First-principles data

When Fe1 O6 Sr2 U1 in #14 is calculated with r2SCAN+U, the net magnetic moment μ is 0.00 μB per atom. When LaCuZn in P-62m is calculated with r2SCAN, the net magnetic moment μ is 0.00 μB per atom. When Sn2 Te3 in #62 is calculated with vdW-DF3-opt2, the net magnetic moment μ is 0.00 μB per atom. When Al1 Ni12 V3 in #187 is calculated with r2SCAN, the net magnetic moment μ is 0.09 μB per atom. When Sn7VO16 in C2 is calculated with r2SCANh (remark: the magnetic order is undecided), the net magnetic moment μ is 0.04 μB per atom. We ran r2SCAN on Ga1 Ni1 Tb2 in #38 (remark: 4f moments left out) and found that its net magnetic moment μ is 0.00 μB per atom. When In2MoO6 in P321 is calculated with r2SCAN+U+rVV10, the net magnetic moment μ is 0.00 μB per atom. When Ca7AgV8O16 in C2 is calculated with HSE06 (remark: the magnetic order is undecided), the net magnetic moment μ is 0.03 μB per atom. We ran r2SCAN on F2 O12 Sr3 Ta4 in #166 and found that its net magnetic moment μ is 0.00 μB per atom. When Y2AuS in Cmcm is calculated with r2SCAN, the net magnetic moment μ is 0.00 μB per atom. When ScNiZn in Cmcm is calculated with r2SCAN+rVV10, the net magnetic moment μ is 0.00 μB per atom. We ran r2SCAN on Ni12 Sc1 Sn3 in #123 (remark: the magnetic order is undecided) and found that its net magnetic moment μ is 0.06 μB per atom. We ran PBEsol on N4 Sc5 in #166 and found that its net magnetic moment μ is 0.00 μB per atom. When half-Heusler TiPdSn is calculated with r2SCAN, the net magnetic moment μ is 0.00 μB per atom. When lanthanum beryllate in #15 is calculated with PBEsol, the net magnetic moment μ is 0.00 μB per atom. When HoRhIn in P-62m is calculated with PBEsol (remark: 4f moments left out), the net magnetic moment μ is 0.00 μB per atom. When Be2 La1 Rh3 in #191 is calculated with r2SCAN, the net magnetic moment μ is 0.00 μB per atom. We ran HSE06+D3 on chalcopyrite LiGaTe2 in I-42d and found that its net magnetic moment μ is 0.00 μB per atom. When Ge2 La1 Ni3 in #74 is calculated with r2SCAN, the net magnetic moment μ is 0.00 μB per atom. When RbLaMo2O8 in P4/nnc is calculated with HSE06, the net magnetic moment μ is 0.00 μB per atom. When Cr1 O6 Ti2 in #12 is calculated with r2SCAN+U, the net magnetic moment μ is 0.22 μB per atom. We ran r2SCAN on CoCu3Al4 in Im-3m and found that its net magnetic moment μ is 0.00 μB per atom. We ran r2SCAN on PdHg in P213 and found that its net magnetic moment μ is 0.00 μB per atom. When Mo5 Se6 Te2 in #64 is calculated with r2SCAN+D4, the net magnetic moment μ is 0.46 μB per atom.